Simulation summary

gaseous S(OiPr)2, name: diisopropoxosulfur; binary-encounter-Bethe (BEB) theory on G0W0 levels//ωB97X-D3(BJ) (remark: not checked against measurements); electron-impact TICS at 70 eV 24.4 Å²; electron-impact TICS at 100 eV 23.9 Å²; electron-impact TICS at 200 eV 19.1 Å²; electron-impact TICS at 500 eV 11.3 Å²; electron-impact TICS at 1000 eV 6.83 Å²
gaseous La(NH2)(OiPr)2, name: amidodiisopropoxolanthanum; binary-encounter-Bethe (BEB) theory on Hartree-Fock orbitals with an ωB97M-V threshold (remark: not checked against measurements); electron-impact TICS at 70 eV 26.9 Å²; electron-impact TICS at 100 eV 26.5 Å²; electron-impact TICS at 200 eV 21.4 Å²; electron-impact TICS at 500 eV 12.7 Å²; electron-impact TICS at 1000 eV 7.71 Å²
gaseous Zn(acac)2, name: bis(acetylacetonato)zinc; binary-encounter-Bethe (BEB) theory on G0W0 levels//ωB97X-D3(BJ) (remark: not checked against measurements); electron-impact TICS at 70 eV 32.6 Å²; electron-impact TICS at 100 eV 32.8 Å²; electron-impact TICS at 200 eV 27.7 Å²; electron-impact TICS at 500 eV 17.3 Å²; electron-impact TICS at 1000 eV 10.8 Å²
gaseous SnClI2, name: chlorodiiodotin; binary-encounter-Bethe (BEB) theory on G0W0 levels//ωB97X-D3(BJ) (remark: not checked against measurements); electron-impact TICS at 70 eV 18.2 Å²; electron-impact TICS at 100 eV 16.6 Å²; electron-impact TICS at 200 eV 12.0 Å²; electron-impact TICS at 500 eV 6.56 Å²; electron-impact TICS at 1000 eV 3.85 Å²
gaseous GeMe2F, name: fluorodimethylgermanium; binary-encounter-Bethe (BEB) theory on G0W0 levels//ωB97X-D3(BJ) (remark: not checked against measurements); electron-impact TICS at 70 eV 10.7 Å²; electron-impact TICS at 100 eV 10.5 Å²; electron-impact TICS at 200 eV 8.42 Å²; electron-impact TICS at 500 eV 4.99 Å²; electron-impact TICS at 1000 eV 3.04 Å²
gaseous CuH(acac), name: (acetylacetonato)hydridocopper; binary-encounter-Bethe (BEB) theory on G0W0 levels//ωB97X-D3(BJ) (remark: not checked against measurements); electron-impact TICS at 70 eV 18.0 Å²; electron-impact TICS at 100 eV 18.4 Å²; electron-impact TICS at 200 eV 15.8 Å²; electron-impact TICS at 500 eV 10.1 Å²; electron-impact TICS at 1000 eV 6.37 Å²
gaseous MoBr2(CO)3, name: dibromotricarbonylmolybdenum; binary-encounter-Bethe (BEB) theory on G0W0 levels//ωB97X-D3(BJ) (remark: not checked against measurements; a ground state's spin is unsure); electron-impact TICS at 70 eV 22.4 Å²; electron-impact TICS at 100 eV 21.9 Å²; electron-impact TICS at 200 eV 17.5 Å²; electron-impact TICS at 500 eV 10.4 Å²; electron-impact TICS at 1000 eV 6.33 Å²
gaseous PH(NEt2)2, name: bis(diethylamino)phosphine; binary-encounter-Bethe (BEB) theory on G0W0 levels//ωB97X-D3(BJ) (remark: not checked against measurements); electron-impact TICS at 70 eV 33.0 Å²; electron-impact TICS at 100 eV 31.9 Å²; electron-impact TICS at 200 eV 25.0 Å²; electron-impact TICS at 500 eV 14.5 Å²; electron-impact TICS at 1000 eV 8.73 Å²